First-principles data

r²SCAN gives Ta1 Te2 Tl1 [P-6m2, no. 187] a cell volume per atom of 28.2 A^3/atom.